First-principles data

Within r²SCAN, MnNiPt₆ in #123 is found to have a net magnetic moment of 0.80 μB per atom.
Within GGA-PBEsol, MgSe₄TeZn₄ in #160 (at the lattice parameters of CdZn₄Se₄Te) is found to have a calculated band gap of 0.23 eV.
Mn₅NiRh₄ in #156 was studied in PET-OMat-S (machine-learned potential), where its lowest optical phonon at the zone centre (negative if imaginary) equals 50.69 cm⁻¹.
CuPd₆ in #148 was studied in HSE, where its volume equals 14.6 Å³ per atom.
NiTi in #157 (under 4 GPa) was studied in r²SCAN, where its net magnetic moment equals 0.19 μB per atom.
AuCrPd₆ in #123 was studied in HSE (remark: not the ground state), where its volume equals 15.3 Å³ per atom.
Within PBEsol+DMFT, H₁₂NiTa₂ in #2 is found to have a largest lasting moment of a d shell in the paramagnet of 0.040 μB, a largest instantaneous moment of a d shell of 0.842 μB and a mass enhancement of the quasiparticles of 1.048.
Within r²SCAN, Sr2CaGa2P4 in P1 (+1.5% uniaxial strain along [100], other dimensions held) is found to have a mean distance to the nearest neighbour of 2.584 Å, a shortest distance from Ga to its first shell of neighbours of 2.374 Å and a longest distance from Ga to its first shell of neighbours of 2.458 Å.
Within GGA-PBEsol, EuSe2 in P4/nmm (on the lattice of LaSe2) is found to have a calculated band gap of 0.00 eV.
bismuth telluride (Bi₂Te₃) in #11 was studied in r²SCAN, where its median energy of the optical transitions equals 2.423 eV.
Within PET-OMat-S (machine-learned potential), ZnAl2SnN4 in P1 is found to have a formation energy of -0.67 eV per atom.
Within PBEsol+DMFT, MgMn₃Se₂Te₂ in #156 is found to have a largest lasting moment of a d shell in the paramagnet of 4.840 μB and a largest instantaneous moment of a d shell of 4.857 μB.
KAgO2 in Pmmm (-3% biaxial strain in the (001) plane) was studied in HSE12, where its calculated smallest direct gap equals 3.445 eV.
Within HSE, La3Pt2Ge2 in Immm (on the lattice of La3Ni2Ge2) is found to have a calculated band gap of 0.00 eV.
Within PET-OMat-S (machine-learned potential), Hf3Zr2CrN6 in P2/m is found to have a shear modulus (Hill average) of 129.5 GPa, a Young's modulus (Hill average) of 330.7 GPa, a Poisson's ratio (Hill average) of 0.277, a longitudinal speed of sound in a polycrystal of 6.358 km/s, a transverse speed of sound in a polycrystal of 3.531 km/s and an elastic Debye temperature of 520.6 K.
An atomically thin sheet of MoS₃SeW (in-plane uniaxial ε = +2%, ⊥ shortest lattice translation) was studied in HSE, where its calculated band gap equals 2.05 eV.
Within PET-MAD-S 1.6 (machine-learned potential), Lu₂Pt in #62 is found to have a formation energy of -1.01 eV per atom.
Within r2SCAN+D3(BJ)-ATM, Ag₂LiRbSe₂ in #12 is found to have a lowest optical phonon at the zone centre (negative if imaginary) of 32.26 cm⁻¹, a mean electronic relative permittivity of 4.299 and a long-wavelength refractive index (mean over directions) of 2.074.
Within BLYP, AgCdCsSe₂ in #119 is found to have a shear modulus (Hill average) of 7.99 GPa, a Young's modulus (Hill average) of 20.96 GPa, an elastic constant C11 of 43.52 GPa, an elastic constant C12 of 6.52 GPa and an elastic constant C13 of 10.35 GPa.
Au₂HgS₃SeSi in #8 was studied in GGA-PBEsol (remark: doubtful: the gap is so narrow that the bands may be inverted), where its hole mass (harmonic mean over directions) equals 0.351 m_e.
Within LDA, Ge₂NbZr in #187 (under 5 GPa) is found to have a reflectance at 589 nm of 45.17 %, a refractive index at 589 nm of 3.388, an extinction coefficient at 589 nm of 2.337, a refractive index at 193 nm of 2.135 and an extinction coefficient at 193 nm of 2.123.
Within r²SCAN, cobalt monogermanide (CoGe) in #194 is found to have a volume of 13.3 Å³ per atom.
Hf₃Ti₂W in #123 was studied in BEEF-vdW, where its formation energy equals 0.14 eV per atom.
LiCr11O17 in R3m was studied in PBE+U, where its volume equals 12.9 Å³ per atom.
Ta4V3 in P6/mmm was studied in r2SCAN-L, where its density of states within about 0.2 eV of the Fermi level equals 1.036 states/eV per atom.
Within vdW-DF2, Al₂C₂TaZr₃ in #164 is found to have a formation energy of -0.64 eV per atom.
Within BEEF-vdW, Hg₂MgTe₃ in #164 is found to have a lowest optical phonon at the zone centre (negative if imaginary) of -53.41 cm⁻¹.
Within PBEsol+DMFT, Mn₃Ni₅ in #65 (under uniaxial strain of -2% in the [010] direction) is found to have a largest lasting moment of a d shell in the paramagnet of 3.401 μB and a largest instantaneous moment of a d shell of 3.587 μB.
Within GGA-PBEsol, AgSe₂Tm in #113 is found to have a volume of 23.3 Å³ per atom.
As₃LiO₈ in #12 was studied in r²SCAN, where its volume equals 11.5 Å³ per atom.
AlF₆Pd in #12 was studied in GGA-PBEsol (remark: doubtful: the average over energy may be far from the value at the Fermi level itself, and can even change the other way), where its density of states within about 0.2 eV of the Fermi level equals 0.741 states/eV per atom.
Within PET-OMAD-S (machine-learned potential), Ag₂Li₇Mg₅Ni₄ in #8 (-1% (001) biaxial strain) is found to have a volume of 14.6 Å³ per atom.